compound & space group & case & functional & result \\
\hline
TiV$_{2}$C$_{2}$ & - & (11-20) film, film thickness ~7 Å, plane indexed on the ordered lattice & DFT-r2SCAN & near-Fermi-level density of states (DOS, window half-width ≈ 0.2 eV) 0.628 states/eV per atom \\
Ca$_{4}$Au$_{2}$Ge & No. 166 & (10$\bar{1}$1) surface plane, 8.6 Å thick layer & MGGAC & near-Fermi-level density of states (DOS, window half-width ≈ 0.2 eV) 0.365 states/eV per atom \\
Hf6CoPd2 & Amm2 & (010) surface, 13.7 Å film & DFT-r2SCAN & near-Fermi-level density of states (DOS, window half-width ≈ 0.2 eV) 0.902 states/eV per atom \\
TaIr$_{2}$Ga & No. 139 & - & DFT-PBEsol & near-Fermi-level density of states (DOS, window half-width ≈ 0.2 eV) 0.275 states/eV per atom; average Fermi velocity 4.051 10⁵ m/s; shear modulus (VRH average) 88.78 GPa; E$_{VRH}$ 241.0 GPa; elastic constant C$_{11}$ 345.9 GPa; elastic constant C$_{12}$ 269.4 GPa \\